{"formula": "V4O2HF7", "sg": "P1", "xc": "vdW-DF2", "remark": "doubtful: it includes the strain energy of another functional's geometry", "energy of mixing from V2OF4 and V2OH4 in the C2/c structure [meV/atom]": 1.087}